{"compound": "monoclinic hafnium dioxide", "system": "nearest-neighbor La_Hf–C_O pair, O site with Hf coordination number 4 and average bond distance 2.20 Å, supercell moment 1 μB for charge 0, 0 μB for charge -1", "method": "HISS", "remark": "such values missed their lab check", "emission width at 0 K (electron capture at charge 0) [eV]": 0.53}